Simulation summary

Q: What does r2SCAN give for Li2Ba2CdTe2SeF2(015) surface (space group Imm2) (remark: may be polar)?
A: The surface formation energy is 0.45 J/m².

Task: estimate the r2SCAN result for Fe9Ga(101) surface (space group P4/m).
Answer: surface formation energy 2.40 J/m²

Q: What does r2SCAN+rVV10 give for LaO(01-15) surface (space group P-3m1)?
A: The surface formation energy is 0.93 J/m².

Q: What does r2SCAN+rVV10 give for Ti5Fe2Ru8Sn2Si3(30-2) surface (space group C2/m) (without spin polarization)?
A: The surface formation energy is 2.74 J/m².